Task: estimate the DD-RSH-CAM result for Re substituting for Al in chalcopyrite AgAlSe2 [I-42d] (1 in 8).
Answer: calculated energy gap between occupied and unoccupied states 1.738 eV

Task: estimate the PBEsol result for a S_{i}^{×} center in trigonal RbFeS2O8 [No. 147] (calculated in a cell of 36 atoms) (remark: not the ground state).
Answer: calculated energy gap between occupied and unoccupied states 0.087 eV

Q: What does PBEsol give for a neutral In vacancy (site 6 of 6) in In6Al2P5Sb3 [Pm] (32-atom cell) (remark: doubtful: the moment doesn't fit the electron count, so bands are partly filled on this k-mesh)?
A: The calculated energy gap between occupied and unoccupied states is 0.000 eV.

Q: What does HSE06 give for V substituting for Ti in CaTiF6 [R-3] (1 in 4)?
A: The calculated energy gap between occupied and unoccupied states is 3.478 eV and the largest on-site spin moment is 0.960 μ_B.

Q: What does HSE06 give for a Se_{B} center in low-pressure Mg3BN3 (on 1 of 8 sublattice sites)?
A: The calculated energy gap between occupied and unoccupied states is 1.473 eV, the total magnetization of the cell is 1 μ_B and the largest on-site spin moment is 0.184 μ_B.

Task: estimate the r2SCAN0 result for trigonal Be12Cd4Zn8Te23Br [No. 156].
Answer: calculated energy gap between occupied and unoccupied states 0.000 eV

Task: estimate the r²SCAN result for tetragonal ordered HgSe0.5Te0.5 [No. 122].
Answer: calculated energy gap between occupied and unoccupied states 0.000 eV

Task: estimate the r²SCAN result for a Va_{P}^{×} center (next to 1 Al and 3 In) in monoclinic ordered In0.6Al0.4P0.6Sb0.4 [No. 8] (calculated in a cell of 30 atoms) (remark: doubtful: the moment doesn't fit the electron count, so bands are partly filled on this k-mesh).
Answer: calculated energy gap between occupied and unoccupied states 0.000 eV

Q: What does LDA give for Re substituting for Mo (10-fold site) in WMoS2Te2 [Pmm2] (1 in 4)?
A: The calculated energy gap between occupied and unoccupied states is 0.000 eV.

Q: What does HSE06 give for a Te_{Cl} center in monoclinic GdWO4Cl [No. 12] (on 1 of 4 sublattice sites)?
A: The calculated energy gap between occupied and unoccupied states is 1.718 eV, the total magnetization of the cell is 29 μ_B and the largest on-site spin moment is 6.946 μ_B.

Q: What does PBEsol+D3(BJ) give for a Te_{Cl} center in monoclinic CdBiS2Cl [No. 12] (on 1 of 6 sublattice sites)?
A: The calculated energy gap between occupied and unoccupied states is 0.106 eV.

Q: What does PBEsol give for a Mn_{Cd} center (site 1 of 5) in trigonal Cd5HgS3Se3 [No. 156] (on 1 of 15 sublattice sites)?
A: The calculated energy gap between occupied and unoccupied states is 0.091 eV and the calculated max. energy gap near EF is 0.255 eV.

Q: What does PBE0-1/3 give for an As_{Se} center (next to 6 Sn) in trigonal SrSn2Se3 [No. 164] (on 1 of 12 sublattice sites)?
A: The calculated energy gap between occupied and unoccupied states is 0.000 eV.

Task: estimate the r²SCAN result for monoclinic ordered Ga0.25Al1.75NP [No. 8].
Answer: calculated energy gap between occupied and unoccupied states 0.000 eV

Task: estimate the LC-ωPBE result for a neutral F vacancy (site 3 of 3) in BaCuCoF6 [C2] (27-atom cell).
Answer: calculated energy gap between occupied and unoccupied states 5.199 eV, total magnetization of the cell 11 μ_B and largest on-site spin moment 2.709 μ_B

Task: estimate the HISS result for a Lu_{La} center in rhombohedral BaLa2RuO6 [No. 148] (on 1 of 8 sublattice sites).
Answer: calculated energy gap between occupied and unoccupied states 3.172 eV, total magnetization of the cell 8 μ_B and largest on-site spin moment 1.444 μ_B

Task: estimate the HSE06 result for As substituting for S (site 3 of 4) in Pb5Sn3S4Se4 [Pmm2] (12.5% As).
Answer: calculated energy gap between occupied and unoccupied states 0.000 eV

Q: What does HSE06+D3(BJ) give for a Nb_{Hf} center (site 2 of 3) in monoclinic ordered Hf0.75Zr0.25S1.75Se0.25 [No. 6] (on 1 of 6 sublattice sites)?
A: The calculated energy gap between occupied and unoccupied states is 0.000 eV.

Q: What does HSE06 give for a neutral Cl interstitial in WCl4 [C2/m] (40-atom cell)?
A: The calculated energy gap between occupied and unoccupied states is 0.819 eV, the total magnetization of the cell is 1 μ_B and the largest on-site spin moment is 0.341 μ_B.

Task: estimate the HSE06 result for a Si_{Ga} center (site 2 of 3) in rhombohedral ordered Ga0.375Al0.625Sb [No. 160] (Si doping level: 16.7%) (remark: doubtful: the cell isn't fully relaxed).
Answer: calculated energy gap between occupied and unoccupied states 0.000 eV

Q: What does PBEsol give for Fe substituting for Ta in Ta2O5 [Cmmm] (1 in 8)?
A: The calculated energy gap between occupied and unoccupied states is 0.199 eV.

Task: estimate the HISS result for Ni substituting for Al (6-fold site) in CaAl2SiO6 [Cc] (1 in 8).
Answer: calculated energy gap between occupied and unoccupied states 3.184 eV, total magnetization of the cell 3 μ_B and largest on-site spin moment 2.208 μ_B

Q: What does HSE06 give for Sb substituting for Te (site 3 of 4) in Cd6SSeTe4 [P3m1] (1 in 12)?
A: The calculated energy gap between occupied and unoccupied states is 0.000 eV.

Task: estimate the LDA result for a Nb_{Cu} center in anti-ReO3 Cu3N (on 1 of 24 sublattice sites).
Answer: calculated energy gap between occupied and unoccupied states 0.000 eV